Calculated properties

Calculations on a defect pair of a Mg-for-Hf substitution and a Cu interstitial in monoclinic hafnium oxide (P2_1/c, No. 14) (charge +2, spin 1/2, about C1 symmetry, nucleus: Hf with 7 O at 2.03 to 2.26 Å, 2.12 Å from the atom with the most spin) with DD-PBE0 on HSE06 geometries yield a net spin on the atom (in its Voronoi cell) of -0.013 electrons.

Calculations on an Ag-for-Si substitution in zinc blende silicon carbide (3C polytype, charge -2, spin 1/2, about C3v symmetry, nucleus: Si with 4 C at 1.87 to 1.89 Å, 4.6 Å from the atom with the most spin, mean of 3 alike) with HSE yield a net spin on the atom (in its Voronoi cell) of 0.003 electrons, a net p spin on the atom (in its PAW sphere) of 0.002 electrons and a net d spin on the atom (in its PAW sphere) of 0.001 electrons.

Calculations on Al on Zr's site next to La on Zr's site in HfZrO4 (Pc) (polar orthorhombic phase, Hf and Zr in alternate (001) planes, charge -1, spin 1/2, about C1 symmetry, nucleus: Hf with 7 O at 2.05 to 2.21 Å, 2.21 Å from the atom with the most spin) with r2SCAN on HSE06 geometries (remark: this charge is never the stable one) yield a net spin on the atom (in its Voronoi cell) of -0.012 electrons.

Calculations on a defect pair of a Ga substitutional and a Cr interstitial in diamond cubic silicon (Fd-3m, No. 227) (charge +1, spin 2, about Cs symmetry, nucleus: Ga with 4 Si at 2.33 to 2.54 Å and 1 Cr at 2.46 Å, part of the defect, 2.46 Å from the atom with the most spin) with DD-PBE0 on HSE06 geometries yield a net spin on the atom (in its Voronoi cell) of -0.007 electrons.

Calculations on a Pt-for-Zr substitution in monoclinic zirconia (P2_1/c, No. 14) (charge +2, spin 1, about C1 symmetry, nucleus: Zr with 7 O at 2.05 to 2.28 Å, 3.72 Å from the atom with the most spin) with r2SCAN on HSE06 geometries (remark: a lower, rearranged state exists) yield a net spin on the atom (in its Voronoi cell) of 0.001 electrons.

With DD-PBE0 on HSE06 geometries, we obtain for a Ta-for-Al substitution in alpha-alumina (charge -3, spin 1/2, about C1 symmetry, nucleus: Ta with 6 O at 2.10 to 2.24 Å, part of the defect and with the most spin) (remark: this charge is never the stable one) a net spin on the atom (in its Voronoi cell) of 0.660 electrons.

With r2SCAN on HSE06 geometries, we obtain for a defect pair of a F-for-O substitution and an In-for-Sn substitution in cassiterite (tin dioxide) (charge +1, spin 1/2, about Cs symmetry, nucleus: Sn with 6 O at 2.04 to 2.09 Å, 4.79 Å from the atom with the most spin, mean of 2 alike) a net spin on the atom (in its Voronoi cell) of 0.000 electrons.

Calculations on a defect pair of a F-for-O substitution and a F-for-O substitution in cubic yttrium oxide (charge +1, spin 1/2, about C1 symmetry, nucleus: Y with 6 O at 2.28 to 2.33 Å, 3.89 Å from the atom with the most spin) with HSE (remark: this charge is never the stable one) yield a net spin on the atom (in its Voronoi cell) of 0.090 electrons, a net s spin on the atom (in its PAW sphere) of 0.005 electrons, a net p spin on the atom (in its PAW sphere) of 0.009 electrons, a net d spin on the atom (in its PAW sphere) of 0.044 electrons and a net f spin on the atom (in its PAW sphere) of 0.002 electrons.

With DD-PBE0 on HSE06 geometries, we obtain for Si on Ga's site next to a vacancy of P in zinc-blende GaP (F-43m) (charge -1, spin 1/2, about C1 symmetry, nucleus: Ga with 3 P at 2.39 to 2.41 Å, with the most spin) (remark: a lower, rearranged state exists) a net spin on the atom (in its Voronoi cell) of 0.368 electrons.